NbTa₂PAs₂ [Pm, monoclinic] | DFT (PBEsol) | As-site bond length averaged over the 5 nearest neighbours 2.674 angstrom